monoclinic Si2Ge3C3 (Cm) by BEEF-vdW → mixing energy relative to Si5C3 and Ge5C3 in the I-42m structure 46.96 meV atom⁻¹